Task: estimate the r2SCAN result for YZrNi₂ (Amm2).
Answer: (ρλ)_max (worst transport axis) 15.0 ×10⁻¹⁶ Ω m²

Q: What does r2SCAN give for Mg5AgGa2 (Pbam)?
A: The (ρλ)_max (worst transport axis) is 15.5 ×10⁻¹⁶ Ω m².